DFT results

* V_O–2F complex near the a-SiO₂/a-InGaZnO₄ interface in model 2, at a depth of 0.5 Å in amorphous InGaZnO₄ from interface 1: HSE (remark: one site in one model) net spin magnetic moment in charge state 0 0.00 μB
* freestanding 2H-phase MoSe₂ monolayer with two neighboring Se vacancies in the same Se plane: HSE (remark: such sites, shapes and spins missed their lab check) total magnetic moment (spin only) in charge state +1 1 μB, total magnetic moment (spin only) in charge state 0 0.0 μB, total magnetic moment (spin only) in charge state -1 1 μB
* an O vacancy with 2 Al in place of Zr and Hf beside it near the interface of orthorhombic Hf0.5Zr0.5O2(100) on amorphous SiO2, 0.7 Å into the orthorhombic Hf0.5Zr0.5O2 from interface 1: HSE (remark: one site in one model) net spin magnetic moment in charge state -2 0.00 μB
* S on O's site near the interface of amorphous Al2O3 on monolayer MoS2, 3-coordinated site (all Al) in amorphous Al₂O₃, 1.0 Å away from interface 1: HSE06+D3(BJ) (remark: one site in one model) net spin magnetic moment in charge state +1 1 μB, d(S–Al), shortest bond of the S atom, q = +1 2.292 angstrom, atomic charge of S in the intrinsic atomic orbital basis, charge state +1 -0.25 e, largest atomic Hirshfeld spin population, on S, charge state +1 0.47 μB
* interstitial H near the interface of SiO2 on Si(001) under 1.5% biaxial tension, 8.2 Å into the Si from interface 1, bonded to 2 Si at charge +1, bonded to 1 Si at charge -1: HSE (remark: one site in one model) net spin magnetic moment in charge state 0 1 μB, d(H–Si), shortest bond of the H atom, q = 0 1.62 angstrom, atomic charge of H in the intrinsic atomic orbital basis, charge state 0 -0.11 e, largest atomic Hirshfeld spin population, on Si, charge state 0 0.18 μB
* an O vacancy with added H near the interface of amorphous Al2O3 on β-Ga2O3(-201), 1.1 Å into the β-Ga2O3 from interface 1: HSE (remark: one site in one model) net spin magnetic moment in charge state +1 0.00 μB, d(H–Ga), shortest bond of the H atom, q = +1 1.735 angstrom, atomic charge of H in the intrinsic atomic orbital basis, charge state +1 -0.16 e
* an As dangling bond (backed by one As, one Ga and one In) with added F near the interface of Al2O3 on As-terminated In0.5Ga0.5As(001), 0.9 Å into the In0.5Ga0.5As from interface 1, the upper As-terminated (001) face of In0.5Ga0.5As against Al2O3: HSE (remark: one site in one model; the passivant doesn't stay bonded at the defect; the defect moves or rebonds away from this site) net spin magnetic moment in charge state -1 1 μB, d(F–Al), shortest bond of the F atom, q = -1 1.681 angstrom, atomic charge of F in the intrinsic atomic orbital basis, charge state -1 -0.58 e, largest atomic Hirshfeld spin population, on As, charge state -1 0.54 μB
* defect complex of an oxygen vacancy and an added hydrogen atom near the a-HfO₂/a-InGaZn₄O₇ heterointerface, at a depth of 1.8 Å in amorphous HfO₂ from interface 1: HSE (remark: one site in one model) net spin magnetic moment in charge state +2 1 μB, d(H–Hf), shortest bond of the H atom, q = +2 2.254 angstrom, atomic charge of H in the intrinsic atomic orbital basis, charge state +2 -0.01 e, largest atomic Hirshfeld spin population, on H, charge state +2 0.43 μB